Simulation summary

- In2Sc4O [I4/mmm, tetragonal]: r2SCAN free path beyond which half of the heat is carried at 300 K by the Boltzmann equation in r2SCAN 44.5 nm, share of the heat-carrying phonons' scattering that is by four-phonon collisions at 300 K by the Boltzmann equation in r2SCAN 8.9 %, rise in the lattice thermal conductivity in r2SCAN at 300 K with one isotope of each element 0.07 %
- Hf8C2N3 [C2/m]: r2SCAN net moment 0.00 μB per atom